formula & space group & case & functional & remark & result \\
\hline
H-phase Ti2AlN & - & - & MACE-MPA-0 (machine-learned potential) & - & lowest optical phonon frequency at Γ (imaginary shown as negative) 102.1 cm-1 \\
Nb2Ag & C2/m, No. 12 & - & DFT (r2SCAN) & - & DOS near E_F (about ±0.4 eV) 0.655 states/eV per atom; highest Γ-point phonon frequency of the simulation cell 242.5 cm-1 \\
Cs2YbCl4 & I4/mmm, No. 139 & - & DFT (PBEsol) & doubtful & unit-cell edge length a 5.267 Å; shortest Cl–neighbor distance in the first coordination shell 2.634 Å; distance from Cl to its farthest first-shell neighbor 2.666 Å \\
TaVCu6Zn4 & I4/mmm, No. 139 & under 5 GPa & SOGGA & - & average volume per atom 12.2 Å^3/atom \\